When TiO2 (phase not stated) is measured, the ionisation energy is 7.3 eV. Within HSE06 hybrid DFT, the (010) surface of TiO2-II (Pbcn) (5.6 Å film) is found to have an ionization potential of 8.4 eV.

A (111) slab of gold (Au) (about 7 Å thick, with Ag for the outermost Au) was studied in r2SCAN meta-GGA, where its theoretical band gap equals 0.0 eV.

The (010) surface of ZnBe₃STeSe₂ (No. 8) (11.4 Å film) was studied in r²SCAN+D4, where its ionization potential equals 6.1 eV.

Within DFT (PBE), MgCdAl4S8 (F-43m) is found to have a volume of 20 Å³ per atom.

FeAl₃Co₄ (No. 229) was studied in EAM (force field), where its bulk modulus equals 158 GPa.

The (010) surface of Al₂GaInSb₄ (No. 8) (4.4 Å film) was studied in HSE06 hybrid DFT, where its electron affinity equals 3.6 eV.

GaIn₂Te₂Se (No. 156) was studied in DFT (PBEsol), where its volume equals 26 Å³ per atom.

The (111) surface of L12 PtFe₃ (8.5 Å film) was studied in DFT (PBEsol), where its mean distance to the nearest neighbour equals 2.568 Å, its distance between the film's outermost nuclei equals 6.362 Å and its shortest distance between two atoms equals 2.542 Å.

The (111) surface of Ni3In (Pm-3m) (4.3 Å film) was studied in RPBE (remark: doubtful: it includes the strain energy of another functional's geometry), where its surface energy equals 1.3 J/m².

The (110) surface of LiSi₂N₃ (No. 36) (13.8 Å film) was studied in PBE0@PBE, where its ionization potential equals 6.7 eV.

The point defect N_S (site 2 of 4) in PtSnS₄ (No. 156) (25% N) was studied in DFT-LDA (remark: doubtful), where its net spin moment of the cell equals 0.354 μB and its largest spin moment on one atom equals 0.121 μB.

Experimentally, BeO (P63mc) has an electron affinity of 1.5 eV. Within r2SCAN meta-GGA, the (100) surface of beryllia (BeO) (No. 136) (11.5 Å film) is found to have an electron affinity of 0.7 eV.

Within HSE06 hybrid DFT, the (110) surface of zircon-type LuVO4 (I41/amd) (10.0 Å film) is found to have an electron affinity of 4.4 eV.

Within HSE06 hybrid DFT, beryllium dichloride (BeCl₂) (No. 164) is found to have a theoretical smallest direct gap of 7.749 eV.

As measured, PbS (Fm-3m) has a shear modulus of 31.9 GPa (galena, single crystal, 298 K), a Young's modulus of 71.5 GPa (galena), a C11 of 127 GPa (rock salt, 300 K), a C12 of 29.8 GPa (300 K), a C44 of 25 GPa (single crystal) and a Poisson's ratio of 0.28 (300 K, ultrasonic pulse-echo). Within r2SCAN meta-GGA, galena (PbS) (Fm-3m) is found to have a shear modulus (Hill average) of 31.58 GPa, a Young's modulus (Hill average) of 80.04 GPa, an elastic constant C11 of 135.4 GPa, an elastic constant C12 of 18.27 GPa, an elastic constant C44 of 20.35 GPa and a Poisson's ratio (Hill average) of 0.267.

The (100) surface of θ-aluminium oxide (11.6 Å film) was studied in DFT (PBE), where its mean distance to the nearest neighbour equals 1.798 Å, its distance between the film's outermost nuclei equals 9.694 Å and its shortest distance between two atoms equals 1.760 Å.

The (010) surface of Hg₃O₂Cl₂ (No. 14) (10.6 Å film) was studied in PBE+D3 (remark: doubtful: the cells may differ in a second way, such as a distortion that only some of them made, so their differences needn't come from the stated change), where its ionization potential equals 6.9 eV.

Sc₂Ge₂Se₅ (No. 164) was studied in DFT-LDA, where its shear modulus (Hill average) equals 25.58 GPa, its Young's modulus (Hill average) equals 64.61 GPa, its elastic constant C11 equals 109.7 GPa, its elastic constant C12 equals 28.79 GPa, its elastic constant C13 equals 21.50 GPa and its elastic constant C33 equals 62.65 GPa.

The (111) surface of antifluorite potassium bromoplatinate (11.5 Å film) was studied in DFT-LDA, where its ionization potential equals 6.3 eV.

Within PET-OMat-S (machine-learned potential), the neutral point defect V_Hf in C11b CuHf₂ (under -1% of biaxial strain in the (001) plane, 27-atom cell, Cu-rich) is found to have a formation energy of 2.8 eV.

A sheet of 2H-WTe2 (P63/mmc) (4 layers) was studied in HSE06@PBE, where its electron affinity equals 3.5 eV.

Within DFT (PBEsol), the neutral point defect V_S (site 6 of 7) in ZnCd₆S₇ (No. 1) (28-atom cell, from the pure elements) is found to have a formation energy of 2.7 eV.

Within AM05, the (100) surface of GeSi₃ (No. 12) (6.3 Å film, hydrogen-capped) is found to have an ionization potential of 4.7 eV.

The neutral point defect Ti_Li in Ti₂LiS₄ (No. 227) (28-atom cell, from the pure elements) was studied in DFT (PBEsol), where its formation energy equals 0.8 eV.

The neutral point defect V_O (next to 1 Pb and 3 Sn) in SnPbO₂ (No. 25) (24-atom cell, from the pure elements) was studied in DFT-LDA (remark: doubtful: it includes the strain energy of another functional's geometry), where its formation energy equals 4.4 eV.

The (010) surface of rammelsbergite (nickel diarsenide) (5.8 Å film) was studied in r2SCAN meta-GGA, where its density of states within about 0.2 eV of the Fermi level equals 0.748 states/eV per atom.

Within DFT (PBE), the (112̄0) surface of wurtzite indium(III) nitride (No. 186) (7.1 Å film) is found to have an ionization potential of 5.4 eV.

Within revPBE, Ga10AlSbP12 (P1) (remark: doubtful: it includes the strain energy of another functional's geometry) is found to have a formation energy of -0.3 eV per atom.

In experiments on TiSe (phase not stated), the formation enthalpy is -222 kJ/mol (298.15 K, provisional value, uncertainty 42 kJ/mol, phase homogeneity range uncertain, calorimetry). Within DFT-LDA, titanium(II) selenide (TiSe) (No. 62) (remark: doubtful: it includes the strain energy of another functional's geometry) is found to have a formation energy of -1.3 eV per atom.

cadmium metal (Cd) (No. 63) was studied in DFT (PBEsol), where its density of states within about 0.4 eV of the Fermi level equals 0.261 states/eV per atom, its Drude plasma energy (mean over directions) equals 7.990 eV and its resistivity times mean free path, ρλ (mean over directions) equals 12.02 10⁻¹⁶ Ω m².

I-copper tungsten sulfide (No. 121) was studied in r²SCAN+D3(BJ), where its formation energy equals -0.6 eV per atom.

Mg2GeSiO6 (R3) was studied in DFT (PBEsol), where its lattice constant a equals 4.860 Å and its lattice constant c equals 13.64 Å.